With SCAN, we obtain for Si<sub>2</sub>GeC<sub>3</sub> in Cm, No. 8 (remark: doubtful: it includes the strain energy of another functional's geometry) a mixing enthalpy with respect to P63mc SiC and P63mc GeC of 8.676 meV/atom.

Calculations on Si3GeC4 in Cm with r²SCAN yield a mixing enthalpy with respect to P63mc SiC and P63mc GeC of 10.31 meV/atom.

Calculations on SiGeC<sub>2</sub> in Cm, No. 8 with PET-MAD-S 1.6+D3(BJ) (machine-learned potential) yield a mixing enthalpy with respect to P63mc SiC and P63mc GeC of 7.044 meV/atom.

Calculations on SiGe3C4 in Cm with r²SCAN yield a mixing enthalpy with respect to P63mc SiC and P63mc GeC of 9.082 meV/atom.